Task: estimate the DFT-HSE06 result for Y2NiSiO6 [P21].
Answer: energy of formation -3.04 eV/atom

Q: What does DFT-r2SCAN give for triclinic CuIn₂Ge₂N₅ [P1, #1]?
A: The energy of formation is -0.05 eV/atom.

Task: estimate the DFT-r2SCAN result for monoclinic YHfGe₂N₅ [P2₁/m, #11].
Answer: energy of formation -0.93 eV/atom

Task: estimate the DFT-r2SCAN result for Y2RuO6 [P212121].
Answer: energy of formation -2.57 eV/atom

Task: estimate the r²SCAN+U result for RbFe3O5 [Fm-3].
Answer: energy of formation -1.59 eV/atom

Task: estimate the DFT-r2SCAN result for monoclinic barium yttrium phosphide Ba₃Y₂P₄ [P2₁/m, #11].
Answer: energy of formation -1.44 eV/atom

Q: What does r²SCAN+rVV10 give for rhombohedral tantalum oxide Ta₂O₃ [R3̄, #148]?
A: The energy of formation is -2.62 eV/atom.

Q: What does DFT-r2SCAN give for tetragonal vanadium aluminum carbide V₄AlC₄ [I4/m, #87]?
A: The energy of formation is -0.46 eV/atom.

Task: estimate the DFT-r2SCAN result for orthorhombic Cu-Au-Al compound Cu₂Au₅Al [Pbam, #55].
Answer: energy of formation -0.15 eV/atom

Q: What does DFT-r2SCAN give for orthorhombic Hf-V-Ni compound Hf₂V₅Ni₃ [Pmma, #51]?
A: The energy of formation is -0.20 eV/atom.

Task: estimate the DFT-r2SCAN result for orthorhombic manganese silver germanide Mn₅AgGe₄ [Pmm2, #25].
Answer: energy of formation 0.04 eV/atom

Q: What does DFT-r2SCAN give for cubic scandium nickel boride ScNi₃B [Pm3̄m, #221]?
A: The energy of formation is -0.41 eV/atom.